Simulation summary

- a-InGaZnO4 (cooling rate 3 K/ps), Ga atom (bonded to 4 O; 3.76 Å from the defect) at an O vacancy holding one H (charge +1; as H on metal; the missing O was bonded to 2 Ga and 1 Zn; nearest metals Ga at 1.7 Å, Zn at 1.8 Å, Ga at 2.1 Å, Zn at 3.6 Å and In at 3.6 Å): DFT-r2SCAN (remark: not checked against measurements; a learned potential made the glass; includes a lasting rearrangement of the glass; without the cell's charged background, about 0.2 eV higher per unit of positive charge; with the core hole its sign may differ) initial-state chemical shift of the Ga 1s binding energy from its mean in the defect-free film -0.18 eV, initial-state contribution to the Ga 1s binding energy shift, referenced to the same atom with no defect present -0.08 eV
- amorphous In2O3, O atom (bonded to 3 In; 2.04 Å from the defect) at interstitial H (charge -1; as a hydroxyl; nearest metals In at 2.7 Å, In at 2.7 Å, In at 2.8 Å, In at 3.0 Å and In at 3.1 Å): DFT-r2SCAN (remark: such values missed their lab check; a learned potential made the glass; it may ionize in a larger cell; metals trap two of the electrons, and in HSE06 such forms are almost never as stable as charge +1) ¹⁷O quadrupolar coupling constant C_Q 4.00 MHz, quadrupole asymmetry parameter η 0.21
- ZrCl4 on a β-Si3N4(0001) substrate with NH2 and NH areal densities of 6.0 and 6.0 nm⁻², respectively, molecularly adsorbed at 0.67 per nm²: r2SCAN+rVV10 d_min(Zr_ads-N_surf) 2.38 Å, minimum H-bond length, surface N-H···Cl (H···acceptor distance) 2.58 Å, largest change in zirconium-chlorine bond length on adsorption 0.056 Å
- single gas-phase pair of neutral Sc and Cr atoms, head-on impact, CM-frame energies, lowest electronic state obtained: scalar-relativistic PBE0 (remark: not checked against measurements) apsis of the collision at 1000 eV 0.4942 Å, apsis of the collision at 3000 eV 0.3308 Å
- layered hexagonal Al0.75Sc0.25N alloyed with La (8.33% of the cation sublattice), flat layers imposed, in-plane lattice fixed to that of wurtzite (0001) at -2% biaxial strain, one Al32Sc12La4N48 special quasirandom structure: r2SCAN+rVV10 mean Bader charge on Al atoms 2.49 e, mean Bader charge on La atoms 1.73 e, mean Bader charge on Sc atoms 1.86 e, mean Bader charge on N atoms -2.27 e
- the gas-phase dissociative ionization e⁻ + AlCl2Br → AlCl2 + Br⁺ + 2 e⁻: ωB97M-V//ωB97X-D3(BJ) (remark: not checked against measurements) thermochemical threshold at 0 K 15.94 eV
- HF attack on a GeH2(OH)-SnH3 cluster representing GeSn with Ge–Sn bond rupture in aqueous medium, explicit solvation by 3 further H2O, 1 mol dm⁻³ etchant, by an associative mechanism: ωB97M-V/C-PCM//B3LYP-D4 (remark: this method missed its lab check) complexation free energy at 25 °C (reactant complex minus separated reactants) 22.4 kJ/mol, G_rel of the 1st TS (Ge–F formation with 4-fold H transfer, 25 °C, separated reactants as reference) 72.8 kJ/mol, Gibbs free energy of the first intermediate (adduct) relative to the separated reactants at 25 °C 6.9 kJ/mol, free energy of the second transition state (Ge–Sn bond breaking and hydrogen transfer) with respect to the isolated reactants at 25 °C 113.0 kJ/mol, relative free energy of the bond-cleaved second intermediate bearing a new group on its center (25 °C, sum of isolated reactants set to zero) 115.1 kJ/mol, free energy of the third activated complex (H transfer) relative to the sum of the individual reactant free energies at 25 °C 119.6 kJ/mol
- elementary step Al(N(CH3)2)(Cp)* → Al(Cp)* + N(CH3)2* on the Al/Sc termination of Al3Sc(111): RPBE//rev-vdW-DF2 activation energy from the adsorbed reactant 0.62 eV